First-principles data

We ran DFT (r2SCAN) on the (0001) facet of PtCu3 (P6_3/mmc) (slab thickness = 8.4 Å) and found that its surface energy γ is 1.58 J/m².